According to DFT (PBEsol), the v_Al^× defect (site 1 of 2) in dhcp aluminum (space group #194) (48-site supercell) has a mean outward shift of the defect site's first shell of neighbours of -0.052 Å and a largest shift of a host atom of 0.055 Å.

According to DFT (PBEsol), the v_K^× defect in potassium selenide (space group #139) (biaxial ε_∥ = +1.5% on (001), 24 atoms/cell) has a mean outward shift of the defect site's first shell of neighbours of 0.129 Å and a largest shift of a host atom of 0.213 Å.

At the DFT (PBE) level, the v_O^× defect in ordered Mg0.5Zn0.5O (space group #115) (32-site supercell) shows a mean outward shift of the defect site's first shell of neighbours of -0.090 Å and a largest shift of a host atom of 0.242 Å.

According to DFT (PBE), the v_Si^× defect (site 2 of 3) in ordered Si2.5Ge1.5C (space group #5) (30-site supercell) has a mean outward shift of the defect site's first shell of neighbours of -0.248 Å and a largest shift of a host atom of 0.365 Å.

According to DFT (PBE), the v_Co^× defect in FeSi-type cobalt monosilicide (32-site supercell) has a mean outward shift of the defect site's first shell of neighbours of -0.035 Å and a largest shift of a host atom of 0.095 Å.

According to rev-vdW-DF2, the S_Se^× defect in ordered MoS0.5Se0.5Te (space group #156) (24-site supercell) has a mean outward shift of the defect site's first shell of neighbours of -0.030 Å and a largest shift of a host atom of 0.031 Å.

According to DFT (PBEsol), a neutral Ta-on-Nb antisite (site 2 of 2) in TaNb3N4 (space group C2) (32-atom cell) has a mean outward shift of the defect site's first shell of neighbours of -0.011 Å and a largest shift of a host atom of 0.013 Å.

According to DFT (PBEsol), a neutral Hf-on-Zr antisite in BaSrHfZrO6 (space group P4/mmm) (40-atom cell) has a mean outward shift of the defect site's first shell of neighbours of -0.013 Å and a largest shift of a host atom of 0.018 Å.

At the DFT (PBE) level, the Nb_Zr^× defect in NbZrC2 (space group #166) (28-site supercell) shows a mean outward shift of the defect site's first shell of neighbours of -0.042 Å and a largest shift of a host atom of 0.042 Å.

At the DFT (PBEsol) level, the v_C^× defect (next to 2 Ti and 4 Zr) in ordered Zr0.8Ti0.2C (space group #12) (30-site supercell) shows a mean outward shift of the defect site's first shell of neighbours of 0.097 Å and a largest shift of a host atom of 0.152 Å.

At the DFT (PBEsol) level, the Va_Y^× defect in VGaY2O7 (space group #8) (33-site supercell) shows a mean outward shift of the defect site's first shell of neighbours of 0.303 Å and a largest shift of a host atom of 0.630 Å.

According to DFT (PBE), a neutral Ag vacancy in K2AgBi (space group Cmcm) (32-atom cell) has a mean outward shift of the defect site's first shell of neighbours of 0.023 Å and a largest shift of a host atom of 0.171 Å.

According to DFT (PBEsol), a neutral Br vacancy in rock-salt RbBr (space group Fm-3m) (32-atom cell) has a mean outward shift of the defect site's first shell of neighbours of 0.011 Å and a largest shift of a host atom of 0.011 Å.

At the DFT (PBEsol) level, the Al_Ga^× defect in AlGaO3 (space group #148) (40-site supercell) shows a mean outward shift of the defect site's first shell of neighbours of -0.051 Å and a largest shift of a host atom of 0.064 Å.

At the DFT (PBEsol) level, the v_Ge^× defect (next to 4 Si) in ordered Sn0.1Si0.4Ge0.5 (space group #82) (40-site supercell) shows a mean outward shift of the defect site's first shell of neighbours of -0.474 Å and a largest shift of a host atom of 0.496 Å.

According to rev-vdW-DF2, the v_Te^× defect in 2H-tungsten telluride (space group #194) (biaxial ε_∥ = +2.4% on (0001), 24 atoms/cell) has a mean outward shift of the defect site's first shell of neighbours of -0.160 Å and a largest shift of a host atom of 0.195 Å.